DFT results

Compound, Space group, Case, Theory, Remark, Result
Ni4CuAl5, P4/mmm, "(110) surface, 8.2 Å thick film", HSE12, -, calculated band gap 0.0 eV
Ag5F3Br2, C2/m, "(100) surface, 20.6 Å thick film", HSE, -, electron affinity 5.2 eV
Ba3Sn2BiO9, P-3m1, "neutral Sn vacancy, 30-atom cell, from the pure elements", GGA-PBEsol, "doubtful: a missing or small moment may come from starting with too little spin, or none", formation energy 8.8 eV
L12 Pt3Sn, -, "copper atom occupying a platinum lattice site, 1/24 substitution", GGA-PBEsol, -, density of states within about 0.4 eV of the Fermi level 0.291 states/eV per atom